| compound | space group | functional | result |
|---|---|---|---|
| half-Heusler TiFeTe | - | r²SCAN+rVV10 | D$_{calc}$ 7.77 g/cm^3; energy relative to competing phases 130 meV/atom; cohesive energy of the solid 4.55 eV/atom |
| ZrAsSe | P4/nmm | r²SCAN+rVV10 | D$_{calc}$ 6.90 g/cm^3; cohesive energy of the solid 5.14 eV/atom; electronic density of states at the Fermi level N(E$_{F}$) 0.349 per eV per atom |
| InTlAc$_{2}$ | Pm$\bar{3}$m | r²SCAN+rVV10 | D$_{calc}$ 9.38 g/cm^3; energy relative to competing phases 34 meV/atom; cohesive energy of the solid 3.69 eV/atom; electronic density of states at the Fermi level N(E$_{F}$) 0.69 per eV per atom |
| Sm3CF5 | R3m | r2SCAN | D$_{calc}$ 7.25 g/cm^3; energy relative to competing phases 83 meV/atom |